* gaseous SeMe(iPr), name: isopropyl(methyl)selenium: ωB97M-V//ωB97X-D3(BJ) (remark: the ion is at best metastable) Se 4p share of the extra electron's orbital in the fragmented anion 90 %, C 2p share of the extra electron's orbital in the fragmented anion 4 %, root-mean-square radius of the extra electron's orbital in the fragmented anion 1.8 Å